Simulation summary

With transition-state theory on r2SCAN+rVV10, we obtain for bis(acetylacetonato)dioxomolybdenum adsorbed on a full inhibitor layer of bis(dimethylamino)dimethylsilane (bound by SiMe2(NMe2)2 → SiC4H12N* + C2H6N*; 1.3 per nm²) on pristine W(110) (at a gas pressure of 10 Pa, in a 1.48 nm² simulation cell) (remark: not checked against measurements; the inhibitors move aside, over an unknown barrier; with estimated vibrations) a log10 of the equilibrium fractional coverage by the intact molecule, ignoring reactions (250 °C) of 0.0. Calculations on the reaction Ru(EtCp)2 → C14H17Ru* + H* (by C-H scission; Ru(EtCp)2 = bis(ethylcyclopentadienyl)ruthenium) at a full inhibitor layer of phenylphosphonic acid (bound by PhPO3H2 → PC6H6O3* + ½ H2; 1.9 per nm²), less one molecule per cell, on pristine Ru(0001) (A = 1.57 nm² per cell) with r2SCAN+rVV10 yield a Bader charge of the reacting Ru atom at the transition state of 0.08 e, a Bader charge of the reacting C atom at the transition state of -0.30 e and a Bader charge of the reacting H atom at the transition state of 0.01 e. With transition-state theory on rev-vdW-DF2//r2SCAN+rVV10, we obtain for the reaction O-H* + AlHMe2 → O-AlHMe* + CH4 (AlHMe2 = hydridodimethylaluminium) at a full inhibitor layer of (dimethylamino)trimethylsilane (bound by SiMe3(NMe2) + H* → SiC3H9* + C2H7N; 2.8 per nm²) on amorphous SiO2 with 4.1 OH per 100 Å² of surface (at a gas pressure of 10 Pa, in a 1.45 nm² simulation cell) (remark: not checked against measurements; one patch of a glass that a learned potential made; the slab has a lower form; with estimated vibrations) a log10 of the net rate per site in s⁻¹, ignoring competing reactions (150 °C) of -4.3, a log10 of the net rate per site in s⁻¹, ignoring competing reactions (250 °C) of -3.9 and a log10 of the net rate per site in s⁻¹, ignoring competing reactions (350 °C) of -3.6. Calculations on the reaction O-H* + Hf(NMe2)4 → O-Hf(NMe2)3* + HNMe2 (Hf(NMe2)4 = tetrakis(dimethylamido)hafnium) at a full inhibitor layer of imidazole (bound by imidazole + OH* → C3H3N2* + H2O; 3.3 per nm²), less one molecule per cell, on amorphous HfO2 with 6.7 OH per 100 Å² of surface (A = 1.19 nm² per cell) with rev-vdW-DF2//r2SCAN+rVV10 (remark: not checked against measurements; from a constrained structure, not a true saddle; one patch of a glass that a learned potential made) yield a transition-state energy (relative to the separated reactants) of -0.89 eV, an activation barrier (from the adsorbed state) of 0.16 eV and a shift of the transition-state energy by the inhibitor (inhibited less uninhibited surface, each at its best site) of 0.78 eV. With transition-state theory on rev-vdW-DF2//r2SCAN+rVV10, we obtain for the reaction O-H* + MoCl5 → O-MoCl4* + HCl on Si(100)-(2×1), with one OH and one H on each dimer, and every OH on the same side of the row (1.18 nm² cell, gas at 10 Pa) (remark: this method missed its lab check on sticking probabilities; a lower, reacted state exists; includes a surface proton's move; other bonds change too) a log10 of the net rate per site in s⁻¹, ignoring competing reactions (150 °C) of 4.2, a log10 of the net rate per site in s⁻¹, ignoring competing reactions (250 °C) of 4.1, a log10 of the net rate per site in s⁻¹, ignoring competing reactions (350 °C) of 4.1 and a log10 of the net rate per site in s⁻¹, ignoring competing reactions (450 °C) of 4.0. With transition-state theory on r2SCAN+rVV10, we obtain for the reaction O-[C6H11]* + MoCl5 → O-MoCl4* + [C6H11]Cl* at a full inhibitor layer of 3-hexyne (bound by hexyne + H* → C6H11*; 2.8 per nm²), less one molecule per cell, on wurtzite CoO(0001) with 5.7 bridging OH per nm² (a model of cobalt's native oxide) (1.40 nm² cell, gas at 10 Pa) (remark: not checked against measurements; an unconfirmed saddle; its electronic state is in doubt; with estimated vibrations) a log10 of the prefactor of the reaction from the adsorbed state in s⁻¹ (400 °C) of 13.2 and a log10 of the rate constant of the reaction from the adsorbed state in s⁻¹ (400 °C) of -7.3. With transition-state theory on rev-vdW-DF2//r2SCAN+rVV10, we obtain for bis(ethylcyclopentadienyl)ruthenium adsorbed on a full inhibitor layer of acetic acid (bound by AcOH + OH* → C2H3O2* + H2O; 4.1 per nm²) on a-MoO3 with 4.1 OH/nm² (Mo native oxide model) (at a gas pressure of 10 Pa, in a 1.46 nm² simulation cell) (remark: not checked against measurements; a structure isn't fully relaxed; its electronic state is in doubt; one patch of a glass that a learned potential made; the reference layer relaxed to a lower form; with estimated vibrations) a log10 of the equilibrium fractional coverage by the intact molecule, ignoring reactions (250 °C) of -9.2. With r2SCAN+rVV10, we obtain for the reaction MoCl5 → MoCl4* + Cl* at a full inhibitor layer of (dimethylamino)trimethylsilane (bound by SiMe3(NMe2) → SiC5H14N* + ½ H2; 1.9 per nm²), less one molecule per cell, on pristine Ir(111) (A = 1.59 nm² per cell) a reacting Mo-Cl distance at the transition state of 3.02 Å, a reacting Mo-Ir distance at the transition state of 2.41 Å and a reacting Cl-Ir distance at the transition state of 2.52 Å. With transition-state theory on rev-vdW-DF2//r2SCAN+rVV10, we obtain for the reaction CCTBA → Co2(CO)5(C6H10)* + CO* (CCTBA = dicobalt hexacarbonyl tert-butylacetylene) at a full inhibitor layer of aniline (bound by aniline → C6H6N* + ½ H2; 4.5 per nm²), less one molecule per cell, on bare TiN(100) (1.78 nm² cell, gas at 10 Pa) (remark: not checked against measurements; the product can fall back, so it assumes a further step that takes 1 s; with estimated vibrations) a log10 of the net rate per site in s⁻¹, ignoring competing reactions (150 °C) of -27.3, a log10 of the net rate per site in s⁻¹, ignoring competing reactions (250 °C) of -25.0 and a log10 of the net rate per site in s⁻¹, ignoring competing reactions (350 °C) of -23.4. Calculations on the reaction MoO2Cl2 → MoO2Cl* + Cl* on pristine Cu(110) (at a gas pressure of 10 Pa, in a 1.08 nm² simulation cell) with transition-state theory on rev-vdW-DF2//r2SCAN+rVV10 (remark: this method missed its lab check on sticking probabilities; a structure isn't fully relaxed; an upper limit; no saddle was found) yield a log10 of the net rate per site in s⁻¹, ignoring competing reactions (150 °C) of 4.3, a log10 of the net rate per site in s⁻¹, ignoring competing reactions (250 °C) of 4.2, a log10 of the net rate per site in s⁻¹, ignoring competing reactions (350 °C) of 3.7 and a log10 of the net rate per site in s⁻¹, ignoring competing reactions (450 °C) of 1.5. With transition-state theory on r2SCAN+rVV10, we obtain for H2 adsorbed on a full inhibitor layer of ethanol (bound by EtOH + OH* → C2H5O* + H2O; 3.4 per nm²) on OH-terminated a-WO3 (4.1 OH/nm²) as a model for tungsten native oxide (at a gas pressure of 10 Pa, in a 1.46 nm² simulation cell) (remark: this method missed its lab check on layers' densities and losses; one patch of a glass that a learned potential made) a log10 of the equilibrium fractional coverage by the intact molecule, ignoring reactions (250 °C) of -7.4. With rev-vdW-DF2//r2SCAN+rVV10, we obtain for the reaction MoCl5 → MoCl4* + Cl* at a full inhibitor layer of (dimethylamino)dimethyl(3,3,3-trifluoropropyl)silane (bound by SiMe2(C2H4CF3)(NMe2) + H* → SiC5H10F3* + C2H7N; 1.8 per nm²) on amorphous Al2O3 with 7.2 OH per 100 Å² of surface (A = 1.11 nm² per cell) (remark: not checked against measurements; an unconfirmed saddle; one patch of a glass that a learned potential made; other bonds change too; the slab has a lower form) a transition-state energy (relative to the separated reactants) of 0.33 eV, an activation barrier (from the adsorbed state) of 0.87 eV and a shift of the transition-state energy by the inhibitor (inhibited less uninhibited surface, each at its best site) of 1.74 eV. With optB88-vdW//r2SCAN+rVV10, we obtain for the reaction Si(nPr)(OMe)3 → C6H15O3Si* + H* (by C-H scission; Si(nPr)(OMe)3 = trimethoxy(propyl)silane) on pristine Co(0001) (A = 1.47 nm² per cell) (remark: not checked against measurements) a reaction energy (from the separated reactants to the adsorbed products, with the surface annealed) of -1.12 eV. Calculations on the reaction C2H2N3* + H2O → triazole + OH* at a full inhibitor layer of 1,2,4-triazole (bound by triazole + NH2* → C2H2N3* + NH3; 3.4 per nm²) on a-Si3N4 with an areal density of 4.3 per nm² for NH2 and 4.3 per nm² for NH (at a gas pressure of 10 Pa, in a 1.16 nm² simulation cell) with transition-state theory on HSE06-D3(BJ)//r2SCAN+rVV10 (remark: r2SCAN+rVV10 missed its lab check on layers' densities and losses; a higher saddle may lie on the way; a lower path may exist; its edge-sharing tetrahedra may be unusually reactive; one patch of a glass that a learned potential made; the slab has a lower form) yield a Arrhenius activation energy of the reaction from the adsorbed state (250 °C) of 2.34 eV, a log10 of the rate constant of the reaction from the adsorbed state in s⁻¹ (250 °C) of -10.5, a log10 of the reverse rate constant in s⁻¹ (250 °C) of -16.6 and a log10 of the reaction probability per collision (250 °C) of -21.6. With r2SCAN+rVV10, we obtain for MoOF4 adsorbed on a full inhibitor layer of acetic acid (bound by AcOH → C2H3O* + O* + ½ H2; 3.9 per nm²) on pristine Mo(110) (A = 1.54 nm² per cell) a shortest distance from the molecule's O to the surface's Mo of 2.11 Å, a shortest distance from the molecule's Mo to an inhibitor's O of 2.09 Å, a height of the precursor's Mo above the undisturbed layer's top heavy atom of -0.2 Å and a net Bader charge of the adsorbed molecule of -1.06 e. Calculations on tetrakis(dimethylamido)hafnium adsorbed on a full inhibitor layer of butanethiol (bound by BuSH + OH* → C4H9S* + H2O; 5.8 per nm²) on hydroxylated hexagonal La2O3(0001), with 10.0 OH per nm² (1.20 nm² cell) with transition-state theory on r2SCAN+rVV10 (remark: not checked against measurements; the slab has a lower form; the surface has many forms, and lower ones may exist; with estimated vibrations) yield a log10 of the rate constant of molecular desorption in s⁻¹ (150 °C) of 12.9. With optB88-vdW//r2SCAN+rVV10, we obtain for tricarbonyl(trimethylenemethane)ruthenium adsorbed on a full inhibitor layer of aniline (bound by aniline → C6H6N* + ½ H2; 3.0 per nm²) on pristine Rh(111) (A = 0.99 nm² per cell) (remark: not checked against measurements; its electronic state is in doubt; r2SCAN+rVV10's magnetism here may be an artefact) a molecular adsorption energy (negative if bound) of -0.91 eV. Calculations on the reaction Ru(C5H5)(CO)2* + H2 → RuH(CO)2* + CpH on a-Ta2O5, 4.7 OH·nm⁻², with O-Ru(C5H5)(CO)2* from CpRu(CO)2Et (O-H* + RuCpEt(CO)2 → O-Ru(C5H5)(CO)2* + C2H6) (A = 1.27 nm² per cell) with r2SCAN+rVV10 (remark: not checked against measurements; one patch of a glass that a learned potential made; the slab has a lower form) yield a reaction energy (from the separated reactants to the separated products) of 1.00 eV. Calculations on the reaction Ru(tmm)(CO)3 → C7H5O3Ru* + H* (by C-H scission; Ru(tmm)(CO)3 = tricarbonyl(trimethylenemethane)ruthenium) at a full inhibitor layer of butanal (bound by butanal → C4H7O* + ½ H2; 5.4 per nm²) on bare Pt(111) (1.67 nm² cell) with optB88-vdW//r2SCAN+rVV10 (remark: not checked against measurements; a higher saddle may lie on the way; an unconfirmed saddle; the inhibitors move aside, over an unknown barrier; the reference layer relaxed to a lower form) yield a transition-state energy (relative to the separated reactants) of 3.00 eV, an activation barrier (from the adsorbed state) of 3.53 eV and a shift of the transition-state energy by the inhibitor (inhibited less uninhibited surface, each at its best site) of 5.21 eV. With transition-state theory on r2SCAN+rVV10, we obtain for the reaction MoCl5 → MoCl3* + Cl* + Cl* (in which further bonds part too) on bare tetragonal W2N(001), of the β-Mo2N type (1.46 nm² cell, gas at 10 Pa) (remark: this method missed its lab check on sticking probabilities; other bonds change too; the product can fall back, so it assumes a further step that takes 1 s; the slab has a lower form) a log10 of the net rate per site in s⁻¹, ignoring competing reactions (150 °C) of 3.6, a log10 of the net rate per site in s⁻¹, ignoring competing reactions (250 °C) of 3.1, a log10 of the net rate per site in s⁻¹, ignoring competing reactions (350 °C) of 2.7 and a log10 of the net rate per site in s⁻¹, ignoring competing reactions (450 °C) of 2.4. Calculations on the reaction Mo(NtBu)2(NMe2)2 → Mo(NtBu)2(NMe2)* + NMe2* (Mo(NtBu)2(NMe2)2 = bis(tert-butylimido)bis(dimethylamido)molybdenum) on native-oxide model for ruthenium consisting of a disordered RuO2 layer on Ru(0001) with 3.8 OH per square nanometre (A = 1.57 nm² per cell) with rev-vdW-DF2//r2SCAN+rVV10 (remark: not checked against measurements; a structure isn't fully relaxed; its electronic state is in doubt; one patch of a glass that a learned potential made) yield a reaction energy (from the separated reactants to the adsorbed products, with the surface annealed) of -2.19 eV.